{"compound": "AlNbTe2Br5", "space_group": "C2/m", "system": "interstitial H", "method": "r²SCAN+rVV10, against HSE06's band edges", "donor ionisation energy (EC − ED) [eV]": 1.14, "acceptor level position above Ev [eV]": 0.20, "depth of the defect's deepest level from the nearer band edge [eV]": 0.20, "formation energy of H_i⁺ at the VBM [eV]": 1.15}
{"compound": "Zn2PbGeO6", "space_group": "#146", "system": "Li-for-Zn substitution", "method": "r²SCAN, against HSE06's band edges", "donor ionisation energy (EC − ED) [eV]": 1.40, "acceptor level position above Ev [eV]": 1.01, "depth of the defect's deepest level from the nearer band edge [eV]": 1.01}
{"compound": "Cu2BeSiTe4", "space_group": "Pmn21", "system": "interstitial H", "method": "r²SCAN+rVV10, against HSE06's band edges", "donor ionisation energy (EC − ED) [eV]": 0.85, "formation energy of H_i⁺ at the VBM [eV]": 1.79}
{"compound": "CuBe2GaS4", "space_group": "I-4", "system": "P on S's site", "method": "r²SCAN, against HSE06's band edges", "donor ionisation energy (EC − ED) [eV]": 3.34, "acceptor level position above Ev [eV]": 1.21, "depth of the defect's deepest level from the nearer band edge [eV]": 1.21, "E_peak of the acceptor emission [eV]": 1.95, "classical capture barrier height in the configuration coordinate diagram [eV]": 4.38}
{"compound": "AlAuBe2Te4", "space_group": "#121", "system": "interstitial H", "method": "r²SCAN, against HSE06's band edges", "donor ionisation energy (EC − ED) [eV]": 1.46, "acceptor level position above Ev [eV]": 0.63, "depth of the defect's deepest level from the nearer band edge [eV]": 0.63, "formation energy of H_i⁺ at the VBM [eV]": 1.19}
{"compound": "Hf3NiS6", "space_group": "#146", "system": "interstitial H", "method": "r²SCAN, against HSE06's band edges", "donor ionisation energy (EC − ED) [eV]": 0.25, "depth of the defect's deepest level from the nearer band edge [eV]": 0.25, "acceptor level position above Ev [eV]": 0.95, "formation energy of H_i⁺ at the VBM [eV]": 0.80}
{"compound": "AlLiSi2As4", "space_group": "#7", "system": "Na-for-Li substitution", "method": "r²SCAN, against HSE06's band edges", "donor ionisation energy (EC − ED) [eV]": 1.71, "depth of the defect's deepest level from the nearer band edge [eV]": 0.03}
{"compound": "Mg2BaO3", "space_group": "#71", "system": "Cr-for-Mg substitution", "method": "r²SCAN, against HSE06's band edges", "donor ionisation energy (EC − ED) [eV]": 1.53, "deepest-level depth for Cr [eV]": 2.02}